DFT results

We ran harmonic transition-state theory on RPBE//rev-vdW-DF2 on CHCHCCO(a) → CHCHC(a) + CO(a) on the iridium (111) surface and found that its log10 of the forward rate constant in s⁻¹ at 200 °C is 10.4, its log10 of the forward rate constant in s⁻¹ at 300 °C is 10.9, its log10 of the forward rate constant in s⁻¹ at 400 °C is 11.3 and its log10(k_rev/s⁻¹) at 300 °C, per site at unit coverages is 1.5.
When the decomposition of surface-bound BOH to surface-bound OH and boron adatom on Mo(111) is calculated with harmonic transition-state theory on r²SCAN+rVV10//rev-vdW-DF2 (remark: the same calculation in rev-vdW-DF2 missed its lab check on barriers), the log10 of the forward rate constant in s⁻¹ at 200 °C is 7.2, the log10 of the forward rate constant in s⁻¹ at 300 °C is 8.3, the log10 of the forward rate constant in s⁻¹ at 400 °C is 9.0 and the log10(k_rev/s⁻¹) at 300 °C, per site at unit coverages is 6.0.